Simulation summary

crystal & space group & case & method & remark & result \\
\hline
TaNb5Co4Cu2 & I4/mmm & - & r2SCAN & - & volume 14.2 Å³/atom \\
Li3YAs2 & - & (10-10) slab, about 11 Å thick (on the ordered crystal's own axes), with Ag for the outermost Li & vdW-DF-cx & doubtful: the gap is so narrow that the bands may be crossed or inverted & calculated band gap 0.13 eV \\
RuNi2Cu2Al5 & P4/mmm & (110) facet, 6.3 Å film & PBEsol & - & work function 4.75 eV \\
Sr4CdInAg8Ga6 & I-42m & - & PBEsol & - & formation energy -0.30 eV/atom \\
Ca2Pd6Ga & C2/m & - & r²SCAN+D3(BJ)-ATM & - & density of states within about 0.2 eV of the Fermi level 0.323 states/eV per atom \\
Ti2V2Si3 & C2/m & - & r2SCAN & - & formation energy -0.46 eV/atom \\
Li6UO6 & R-3m & Cl substituting for O, 1 in 24 & PBEsol & - & calculated widest gap near the Fermi level 2.211 eV; calculated gap between filled and empty levels 0.000 eV \\
HfZr7N8 & C2/m & C substituting for N (site 4 of 4), 1 in 24 & optB88-vdW & - & density of states within about 0.4 eV of the Fermi level 0.323 states/eV per atom \\
Ca3Fe3Si2SbO14 & P321 & neutral vacant silicon site (VSi), 46-atom cell & r2SCAN & not the ground state; doubtful & net spin moment of the cell 26 μB; largest spin moment on one atom 3.907 μB \\
Mo4AlGeC2 & P-6m2 & substitutional gallium impurity at the germanium site (GaGe), 1 in 4 & PBEsol+DMFT & - & largest lasting moment of a d shell in the paramagnet 0.101 μB; largest instantaneous moment of a d shell 1.744 μB \\
PbSnRu2O6 & R3 & - & PBEsol & doubtful: it relaxed to a cell whose proportions differ from the given one's by over 8% & density of states within about 0.4 eV of the Fermi level 0.684 states/eV per atom; spin polarisation near the Fermi level -4.50 %; largest spin moment on one atom 0.115 μB \\
Ti2C (dititanium carbide) & I41/amd & substitutional tin impurity at the titanium site (SnTi), 1 in 16 & r²SCAN-L & - & density of states within about 0.4 eV of the Fermi level 0.561 states/eV per atom \\
D019 Ti3Sn & P63/mmc & Mg substituting for Sn, 1 in 6 & mBEEF & - & substitution energy 1.87 eV \\
CsRbCd2P2 & P-3m1 & - & HSE06 & - & volume 31.7 Å³/atom \\
Fe2Bi5O12 & P-1 & substitutional selenium impurity at the oxygen site (SeO) (site 3 of 4), 1 in 24 & MS1 & not the ground state & net spin moment of the cell 14 μB \\
Ti2TaCo3 & Imma & (001) facet, 5.9 Å film & HSE06 & doubtful: it includes the strain energy of another functional's geometry & surface energy 2.63 J/m2 \\